Formula	Space group	Case	Functional	Remark	Result
AuGe₂Sr	Cmcm, orthorhombic	+2% biaxial strain in the (001) plane	r²SCAN	-	lattice constant a 4.680 Å; lattice constant b 18.87 Å; lattice constant c 4.213 Å; density 7.674 g/cm³; mean distance to the nearest neighbour 2.771 Å; shortest distance from Ge to its first shell of neighbours 2.520 Å
Magnéli phase O₂₉W₁₀	-	+1.2% shear strain between [001] and [010]	r²SCAN	doubtful: the cells may differ in a second way, such as a distortion that only some of them made, so their differences needn't come from the stated change	mean distance to the nearest neighbour 1.821 Å
AuBi₃O₆	P2/m, monoclinic	-	r²SCAN	-	energy of formation -1.05 eV/atom
YCo2P2	I4/mmm	-	GGA-PBEsol	-	lattice constant a 3.787 Å; lattice constant c 9.319 Å; density 6.679 g/cm³; mean distance to the nearest neighbour 2.357 Å
HfS₄Se₂Sn₃Te₂	Cm, monoclinic	-2.4% biaxial strain in the (001) plane	EV93	-	density of states within about 0.4 eV of the Fermi level 0.202 states/eV per atom
Br₄Si	I-43m, cubic	at 2 GPa	PBEsol+D3(BJ)	-	mean electron mass 1.12 m_e
BiGe₂ScTe₅	P3m1, trigonal	-	rev-vdW-DF2	-	hole mass (harmonic mean over directions) 0.184 m_e
Se₃W	P4/mbm, tetragonal	-	PET-OMAD-S (machine-learned potential)	without LO-TO splitting	top optical phonon 346 cm-1
Pt₄Si₃Sr₂	I-4m2, tetragonal	-3% biaxial strain in the (100) plane	r²SCAN	-	calculated band gap 0.00 eV
Ag₁₂BiIn₃	Im-3m, cubic	-1.2% uniaxial strain along [001]	GGA-PBEsol	doubtful: the k-mesh, or the interpolation on it, may be too coarse	density of states within about 0.4 eV of the Fermi level 0.300 states/eV per atom
GaU	P-6m2, hexagonal	-	GGA-PBEsol	-	density 14.06 g/cm³; mean distance to the nearest neighbour 2.844 Å; lattice constant a 2.844 Å; lattice constant c 5.187 Å; shortest distance from Ga to another atom 2.844 Å
C₅H₁₀N₂NiO₈	P-1, triclinic	at 4 GPa	HSE	-	largest spin moment on one atom 1.748 μB
C₅GeSi₁₀	P3m1, trigonal	at 16 GPa	SevenNet-0 (machine-learned potential)	-	volume 11.6 Å³/atom
Ce₂Pt₄Sn₃Zn	P-4m2, tetragonal	-2.25% biaxial strain in the (110) plane	GGA-PBEsol	-	volume 20.9 Å³/atom
CCr	Fm-3m, cubic	-1% biaxial strain in the (001) plane	WC	-	density of states within about 0.2 eV of the Fermi level 1.066 states/eV per atom; mean Fermi velocity 2.895 10⁵ m/s
MoO3-II	P21/m	+4.5% shear strain between [100] and [010]	vdW-DF-C09	doubtful	mean electron mass 0.95 m_e